formula; case; method; remark; result
elementary step CH3OH* + * → CH2OH* + H* on CoSi2(111) with Si termination; -; r2SCAN+rVV10//rev-vdW-DF2; not checked against measurements; reaction energy for separately adsorbed reactants and products 0.08 eV
amorphous SiO2 with 4.1 OH/nm²; reaction O-H* + Si2H6 → O-SiH3* + SiH4, 1.45 nm² supercell; r2SCAN+rVV10; "not checked against measurements; one patch of a glass that a learned potential made; the slab has a lower form"; reaction energy between isolated reactants and isolated products -1.11 eV
bare ruthenium(0001); "reaction Ru(C6H6)(chd) → C12H13Ru* + H* (by C-H scission; Ru(C6H6)(chd) = (benzene)(1,3-cyclohexadiene)ruthenium) at a full inhibitor layer of aniline (bound by aniline → C6H6N* + ½ H2; 1.9 per nm²), less one molecule per cell,, 1.57 nm² supercell"; rev-vdW-DF2//r2SCAN+rVV10; not checked against measurements; reaction energy to the adsorbed products, relative to the separated reactants -2.30 eV
the reaction CCCH(O)O* → HCOO* + C2* on Mo(321); -; r2SCAN+rVV10//rev-vdW-DF2; not checked against measurements; reaction energy for separately adsorbed reactants and products -0.36 eV
surface step CH2CCHCH* + O* → CHCHCCH* + OH* on the (111) face of rhodium; -; RPBE//rev-vdW-DF2; not checked against measurements; reaction energy for separately adsorbed reactants and products 0.30 eV
the reaction P2* → 2 P* on Ru/Si-terminated CsCl-type RuSi(110); -; rev-vdW-DF2; not checked against measurements; reaction energy for separately adsorbed reactants and products 0.05 eV
amorphous Si3N4 with F and NH surface densities of 4.3 and 4.3 nm⁻², respectively; "etch step (*N)SiF3 + COF2(g) → *N(COF) + SiF4(g) (COF2 breaking the last Si-N back bond; once the site has reacted with 2 HF), Si center with bond distances of 1.57, 1.58 and 1.58 Å to F and 1.67 Å to N before reaction, 1.67 Å bond cleaved, 1.16 nm² simulation cell"; r2SCAN+rVV10; "not checked against measurements; its edge-sharing tetrahedra may be unusually reactive; one patch of a glass that a learned potential made; one site of one small amorphous model; the surface is metastable, as it has a lower form"; "ΔE_rxn with reactants and products at infinite separation -0.93 eV; relative energy of the adsorbed product state (separated reactants = 0) -1.36 eV; desorption energy of the gas-phase product 0.43 eV"
bare W(110); "reaction Ru(tmm)(CO)3 → C7H5O3Ru* + H* (by C-H scission; Ru(tmm)(CO)3 = tricarbonyl(trimethylenemethane)ruthenium) at a full inhibitor layer of acetic acid (bound by AcOH → C2H3O2* + ½ H2; 7.4 per nm²), less one molecule per cell,, 1.48 nm² cell"; rev-vdW-DF2//r2SCAN+rVV10; not checked against measurements; reaction energy to the adsorbed products, relative to the separated reactants 2.81 eV
the reaction MoONCl3* → MoOCl3* + N* on Mo/N-terminated β-Mo2N(001); -; RPBE//rev-vdW-DF2; this method puts whole depositions too far uphill; reaction energy for separately adsorbed reactants and products -1.54 eV
amorphous SiBCN with 8% H (modelled as Si28B24N54C8H10); reaction B-N + H2 → B-H + H-N of one molecule with one B-N bond, at one 1.55 Å bond picked for a low transition state, with the attacked B bonded to 3 N, and the leaving N to 2 B and 1 Si at angles of 105° and 118° to the bond; r2SCAN+rVV10; "this method missed its lab check on reaction energies; the glass is a bond-switching model; this glass's gap and easiest reactions may be those of defects"; E(product) − E(empty glass) − E(free molecule) -1.20 eV
COOH* → CO2* + H* step on the Al-terminated γ-TiAl(110) slab; -; RPBE//rev-vdW-DF2; not checked against measurements; reaction energy for separately adsorbed reactants and products -0.95 eV
ligand loss from Al(CH3CH(CH2)CH3)2* to give Al(CH3CH(CH2)CH3)* and CH3CH(CH2)CH3* on aluminum/iridium-terminated IrAl(110); -; rev-vdW-DF2; this method puts whole depositions too far uphill; reaction energy for separately adsorbed reactants and products -0.29 eV
dissociation of adsorbed IrO(CH2CHCHCH2) into adsorbed Ir(CH2CHCHCH2) and O on Ir(111); -; RPBE//rev-vdW-DF2; this method puts whole depositions too far uphill; reaction energy for separately adsorbed reactants and products -0.36 eV
Si(111) with a full layer of H, one on each top Si atom; "etch step (*Si)SiCl3 + Cl2(g) → *SiCl + SiCl4(g) (Cl2 breaking the last Si-Si back bond; once the site has reacted with 2 HCl), 1.15 nm² surface cell"; HSE06-D3(BJ)//r2SCAN+rVV10; not checked against measurements; ΔE (separated reactants → separated products) -3.19 eV
CH3CH(a) → CH3(a) + CH(a) at the Al-terminated Al3Ti(110) surface; -; optB88-vdW//rev-vdW-DF2; not checked against measurements; reaction energy for separately adsorbed reactants and products 0.12 eV
surface step CH3CC* + O* → CH2CC* + OH* on the (111) face of copper; -; rev-vdW-DF2; not checked against measurements; reaction energy for separately adsorbed reactants and products 0.11 eV
reaction H2* + Br* → HBr* + H* on Si/Ti-terminated C54-TiSi2(131) (axes a < b < c); -; optB88-vdW//rev-vdW-DF2; not checked against measurements; reaction energy for separately adsorbed reactants and products 2.11 eV
hydrogenated amorphous silicon-carbon alloy (a-SiC:H) with 42 at.% H (model composition Si40C44H60); reaction Si-CH3 + H2O → Si-OH + CH4 of one molecule with one Si-CH3 bond, at one 1.89 Å bond picked for a low product, with the attacked Si bonded to 3 C and 1 Si, and the leaving C to 3 H and 1 Si at angles of 107°, 107° and 119° to the bond; rev-vdW-DF2 on r2SCAN+rVV10 geometries; "the same calculation in r2SCAN+rVV10 missed its lab check on reaction energies; the glass is a bond-switching model"; reaction energy ΔE (from the isolated molecule and bare glass, byproduct released as gas, negative if favorable) -1.26 eV
reaction Hf(N(CH3)2)2(NH2)* + H* → Hf(N(CH3)2)(NH2)* + HN(CH3)2* on Hf/N-terminated HfN(100); -; rev-vdW-DF2; "this method puts whole depositions too far uphill; the program warned about an electronic state"; reaction energy for separately adsorbed reactants and products 0.62 eV
amorphous Al2O3 with 7.2 OH per nm²; "reaction O-H* + MoO2Cl2 → O-MoO2Cl* + HCl at a full inhibitor layer of 1,2,4-triazole (bound by triazole + OH* → C2H2N3* + H2O; 2.7 per nm²), 1.11 nm² cell"; optB88-vdW//r2SCAN+rVV10; "not checked against measurements; one patch of a glass that a learned potential made; the slab has a lower form"; "reaction energy to the adsorbed products, relative to the separated reactants -0.66 eV; reaction energy between isolated reactants and isolated products -0.18 eV"
amorphous HfO2 with 6.7 OH/nm²; "reaction CH3O3S* + H2O → MeSO3H + OH* at a full inhibitor layer of methanesulfonic acid (bound by MeSO3H + OH* → CH3SO3* + H2O; 4.2 per nm²), 1.19 nm² supercell"; rev-vdW-DF2//r2SCAN+rVV10; "r2SCAN+rVV10 missed its lab check on layers' densities and losses; one patch of a glass that a learned potential made"; reaction energy between isolated reactants and isolated products 0.66 eV
surface reaction Al(CH3)F2_ads → AlF2_ads + CH3_ads at the Al/Co-terminated (110) surface of CoAl; -; r2SCAN+rVV10//rev-vdW-DF2; "this method puts whole depositions too far uphill; the slab's lower magnetic state isn't used"; reaction energy for separately adsorbed reactants and products -0.44 eV
surface reaction SiCl3N(C(CH3)(NCH(CH3)2))(CH(CH3)2)(ads) → iPr-amd(ads) + SiCl3(ads) on the Co/Si termination of CoSi(100); iPr-amd: N,N'-diisopropylacetamidinate; RPBE//rev-vdW-DF2; "not checked against measurements; a lower, chelated state may have been missed"; reaction energy for separately adsorbed reactants and products -1.82 eV